Simulation summary

At the r2SCAN+U+rVV10 level, Mn$_{3}$Sn$_{5}$Br$_{16}$ (space group Cm) shows a sizes of spin moments (with spin-orbit coupling, Mn) of 4.56 μB and a net spin moment (with spin-orbit coupling) of 5.00 μB per formula unit.
According to r2SCAN with spin–orbit coupling, Sr$_{2}$SnBiP (space group P2$_{1}$/m) has a valence spin splitting of 0.00 meV, a valence spin splitting coefficient α of 0.00 eV Å, a conduction spin splitting of 0.00 meV and a conduction spin splitting coefficient α of 0.00 eV Å.
According to r2SCAN+rVV10, Tl$_{2}$Ag$_{2}$TiSe$_{4}$ (space group C222) has a field gradient Vzz (Se) of 10.2 ×10²¹ V/m² and a field gradient's asymmetry (Se) of 0.75.
According to r2SCAN+rVV10, C$_{16}$H$_{13}$NO (space group P$\bar{1}$) has a distance to the next valence band of 0.30 eV.